Relaxed structures from a DFT study of the aqueous equilibrium [MoO3(OH)]⁻ + C6H6O3 ⇌ [MoO3(C6H5O3)(H2O)]⁻; ligand, in any protonation state: maltolate

They can include metastable forms and fragments. Learned potentials proposed many of the starting structures.

A dissolved species (6 C, 5 H, 1 Mo and 6 O atoms, charge -1, singlet), relaxed in B3LYP-D4 in a continuum of water:
18
pbc="F F F"
Mo 2.422 0.177 1.86
C -2.298 1.16 0.524
C -1.314 0.349 -0.236
O -1.792 -0.145 -1.408
C -1.041 -0.895 -2.22
C 0.249 -1.218 -1.937
C 0.828 -0.734 -0.721
O 2.009 -0.947 -0.327
C -0.021 0.072 0.129
O 0.534 0.515 1.261
H -3.196 0.562 0.749
H -2.616 2.032 -0.071
H -1.855 1.511 1.464
H -1.583 -1.206 -3.114
H 0.827 -1.832 -2.628
O 2.237 1.086 3.329
O 2.888 -1.424 2.352
O 3.723 0.938 0.995

A dissolved species (6 C, 7 H, 1 Mo and 7 O atoms, charge -1, singlet), relaxed in B3LYP-D4 in a continuum of water:
21
pbc="F F F"
Mo 2.476 -0.521 -1.191
C -2.219 -1.803 0.477
C -1.392 -0.608 0.779
O -1.973 0.261 1.647
C -1.38 1.39 2.036
C -0.144 1.754 1.589
C 0.526 0.89 0.68
O 1.679 1.101 0.175
C -0.138 -0.327 0.279
O 0.526 -1.092 -0.565
H -3.194 -1.502 0.06
H -1.703 -2.446 -0.246
H -2.413 -2.381 1.396
H -1.991 1.963 2.733
H 0.312 2.685 1.926
O 3.556 0.729 -1.761
O 3.346 -1.312 0.091
O 2.392 -1.692 -2.481
O 0.898 0.775 -2.667
H 0.842 1.701 -2.381
H -0.006 0.434 -2.575

A dissolved species (6 C, 7 H, 1 Mo and 7 O atoms, charge -1, singlet), relaxed in B3LYP-D4 in a continuum of water:
21
pbc="F F F"
Mo 1.024 -0.561 2.483
C -2.457 1.301 -0.8
C -1.034 0.944 -1.025
O -0.603 1.16 -2.294
C 0.645 0.896 -2.682
C 1.581 0.388 -1.83
C 1.201 0.14 -0.482
O 1.963 -0.334 0.424
C -0.156 0.44 -0.09
O -0.455 0.194 1.171
H -2.739 1.094 0.239
H -2.626 2.371 -1.011
H -3.111 0.721 -1.473
H 0.814 1.13 -3.733
H 2.593 0.184 -2.18
O -0.215 -0.972 3.641
O 0.139 -2.524 1.165
O 2.311 -1.714 2.751
O 1.664 0.962 3.026
H 0.284 -3.352 1.649
H -0.823 -2.468 1.05

A dissolved species (6 C, 5 H, 1 Mo and 6 O atoms, charge -1, singlet), relaxed in B3LYP-D4 in a continuum of water:
18
pbc="F F F"
Mo 2.377 -1.742 0.726
C 0.156 2.51 -0.854
C -0.48 1.232 -0.449
O -1.837 1.239 -0.521
C -2.575 0.175 -0.196
C -2.026 -0.995 0.233
C -0.606 -1.078 0.334
O 0.06 -2.089 0.713
C 0.157 0.092 -0.026
O 1.478 -0.032 0.084
H -0.112 2.759 -1.894
H 1.247 2.433 -0.773
H -0.196 3.334 -0.211
H -3.643 0.36 -0.314
H -2.663 -1.842 0.489
O 2.442 -3.153 -0.29
O 2.286 -2.217 2.398
O 3.936 -0.987 0.552

A dissolved species with 12 outer waters (6 C, 29 H, 1 Mo and 18 O atoms, charge -1, singlet), relaxed in B3LYP-D4 in a continuum of water:
54
pbc="F F F"
Mo 0.284 -0.957 1.395
C -3.469 2.167 0.205
C -2.735 1.226 -0.675
O -3.092 1.28 -1.98
C -2.518 0.521 -2.916
C -1.527 -0.371 -2.631
C -1.102 -0.475 -1.28
O -0.18 -1.234 -0.833
C -1.748 0.349 -0.3
O -1.297 0.209 0.944
H -4.556 2.008 0.116
H -3.254 3.207 -0.091
H -3.164 2.023 1.248
H -2.932 0.703 -3.908
H -1.076 -0.972 -3.42
O 0.139 -0.481 3.054
O 0.268 -2.703 1.437
O 1.861 -0.385 0.883
O 0.35 -4.611 -0.552
H 0.381 -3.941 0.17
H 0.899 -4.225 -1.258
O 2.437 2.205 1.686
H 2.301 1.269 1.411
H 3.143 2.532 1.108
O 1.482 -2.69 -2.44
H 1.815 -2.024 -3.087
H 0.829 -2.177 -1.909
O -0.828 2.118 3.564
H -0.518 1.195 3.44
H -0.645 2.544 2.698
O 2.323 -0.494 -3.899
H 1.633 -0.193 -4.51
H 2.225 0.083 -3.096
O -2.216 -4.072 -1.503
H -2.157 -3.182 -1.88
H -1.305 -4.261 -1.176
O 2.141 1.001 -1.63
H 1.387 1.637 -1.628
H 2.028 0.471 -0.816
O 0.005 3.28 1.126
H 0.926 2.957 1.314
H 0.038 4.238 1.275
O 0.052 2.828 -1.609
H -0.033 3.025 -0.645
H 0.372 3.655 -2.001
O 1.017 3.291 5.242
H 0.336 2.873 4.658
H 0.506 3.739 5.931
O -0.05 -4.082 3.817
H 0.06 -3.611 2.96
H -0.108 -5.017 3.571
O 3.46 -2.313 -0.458
H 2.83 -2.524 -1.183
H 2.977 -1.639 0.062

A dissolved species with 12 outer waters (6 C, 29 H, 1 Mo and 18 O atoms, charge -1, singlet), relaxed in B3LYP-D4 in a continuum of water:
54
pbc="F F F"
Mo -0.866 -0.952 0.653
C -4.6 1.014 -2.113
C -3.573 0.016 -2.503
O -3.639 -0.381 -3.799
C -2.789 -1.268 -4.322
C -1.789 -1.843 -3.597
C -1.658 -1.469 -2.23
O -0.782 -1.895 -1.412
C -2.596 -0.517 -1.701
O -2.42 -0.212 -0.417
H -5.611 0.619 -2.303
H -4.481 1.936 -2.706
H -4.501 1.26 -1.049
H -2.994 -1.466 -5.374
H -1.112 -2.563 -4.058
O -1.44 -0.021 2.023
O -0.746 -2.583 1.239
O 0.731 -0.333 0.337
O -1.579 3.066 -0.722
H -2.068 2.858 0.113
H -1.701 4.018 -0.854
O 4.588 0.51 -1.534
H 3.764 -0.017 -1.714
H 5.09 0.478 -2.362
O 3.387 3.051 -1.206
H 2.527 2.839 -0.775
H 3.827 2.18 -1.324
O 2.412 -0.656 3.727
H 1.735 0.067 3.638
H 3.104 -0.283 4.293
O 2.123 -3.539 -2.048
H 1.284 -3.745 -2.487
H 1.942 -3.672 -1.08
O 3.476 -1.804 1.48
H 3.103 -1.361 2.283
H 4.326 -2.166 1.768
O 0.52 1.281 3.489
H 0.131 1.462 4.373
H -0.201 0.854 2.975
O 2.236 -0.76 -1.961
H 1.696 -0.589 -1.158
H 2.232 -1.743 -2.046
O 1.738 -3.774 0.639
H 2.366 -3.084 0.968
H 0.85 -3.417 0.855
O 1.011 2.44 0.104
H 0.95 1.468 0.217
H 0.122 2.7 -0.233
O -2.771 2.36 1.654
H -3.708 2.138 1.542
H -2.326 1.495 1.821
O -0.586 1.778 6.005
H -0.001 1.499 6.727
H -0.73 2.725 6.165

A dissolved species with 12 outer waters (6 C, 31 H, 1 Mo and 19 O atoms, charge -1, singlet), relaxed in B3LYP-D4 in a continuum of water:
57
pbc="F F F"
Mo 1.498 -0.123 0.027
C -3.291 -1.868 1.1
C -2.393 -0.959 1.856
O -2.901 -0.555 3.046
C -2.248 0.267 3.866
C -1.016 0.765 3.564
C -0.42 0.374 2.337
O 0.732 0.76 1.93
C -1.144 -0.518 1.474
O -0.541 -0.843 0.337
H -4.306 -1.444 1.051
H -2.912 -2.024 0.085
H -3.358 -2.847 1.605
H -2.809 0.483 4.775
H -0.505 1.437 4.253
O 2.731 1.11 0.084
O 2.182 -1.451 0.914
O 1.454 -0.692 -1.63
O 0.179 1.651 -0.792
H 0.067 2.451 -0.222
H -0.712 1.383 -1.095
O 0.047 3.946 0.675
H 0.58 3.777 1.496
H -0.815 4.273 0.974
O 1.494 -3.42 -2.175
H 0.952 -3.434 -2.998
H 1.581 -2.459 -1.978
O -0.175 -3.162 -4.417
H -0.312 -2.201 -4.212
H -1.03 -3.582 -4.237
O -2.046 0.203 -1.695
H -1.632 -0.354 -0.995
H -2.986 0.257 -1.469
O 3.26 3.035 -1.796
H 2.659 3.793 -1.609
H 3.065 2.371 -1.094
O 2.475 1.816 -4.124
H 2.985 2.244 -4.827
H 2.762 2.276 -3.295
O 1.136 -2.546 3.286
H 0.464 -3.174 2.939
H 1.52 -2.141 2.481
O -0.288 -0.52 -3.742
H -1.08 -0.281 -3.217
H 0.417 -0.543 -3.052
O -0.635 -3.505 -0.38
H 0.147 -3.612 -0.971
H -0.637 -2.544 -0.167
O 1.518 5.152 -1.303
H 0.965 4.812 -0.559
H 1.968 5.932 -0.945
O 1.638 3.194 2.734
H 1.387 2.254 2.568
H 1.333 3.383 3.634
O -0.714 -4.351 2.203
H -1.623 -4.142 2.465
H -0.668 -4.106 1.242

A dissolved species with 12 outer waters (6 C, 31 H, 1 Mo and 19 O atoms, charge -1, singlet), relaxed in B3LYP-D4 in a continuum of water:
57
pbc="F F F"
Mo 0.932 -0.475 -0.506
C -3.397 -2.577 1.253
C -2.738 -1.295 1.609
O -3.41 -0.559 2.53
C -2.967 0.619 2.97
C -1.803 1.174 2.524
C -1.051 0.458 1.556
O 0.045 0.851 1.034
C -1.548 -0.817 1.106
O -0.798 -1.435 0.215
H -3.499 -3.219 2.143
H -4.408 -2.392 0.855
H -2.806 -3.105 0.496
H -3.635 1.066 3.706
H -1.469 2.14 2.902
O 1.799 0.95 -1.064
O 2.009 -1.164 0.684
O 0.959 -1.609 -1.843
O -0.834 0.603 -1.696
H -1.077 1.498 -1.338
H -1.68 0.087 -1.764
O 0.111 0.848 -4.269
H -0.187 1.707 -4.603
H -0.227 0.802 -3.34
O -1.404 3.086 -0.749
H -0.476 3.332 -0.494
H -1.873 2.98 0.093
O -0.925 -1.334 -5.554
H -0.579 -0.5 -5.146
H -1.775 -1.088 -5.948
O 2.848 0.069 4.682
H 3.581 -0.413 5.093
H 3.208 0.403 3.83
O 1.237 3.529 -0.243
H 1.427 3.461 0.721
H 1.477 2.637 -0.587
O 4.36 1.662 -0.363
H 3.459 1.42 -0.687
H 4.407 2.624 -0.469
O -1.25 -2.683 -3.146
H -1.164 -2.282 -4.043
H -0.458 -2.35 -2.666
O 1.57 -4.259 -1.283
H 1.348 -3.32 -1.477
H 1.007 -4.766 -1.887
O -3.028 -0.959 -2.021
H -3.606 -0.63 -2.725
H -2.47 -1.659 -2.453
O 3.364 0.827 2.087
H 2.851 0.105 1.657
H 3.901 1.191 1.346
O 1.82 3.106 2.461
H 2.439 3.744 2.846
H 2.342 2.271 2.372
O 1.057 -1.696 3.333
H 1.654 -1.116 3.852
H 1.332 -1.547 2.406
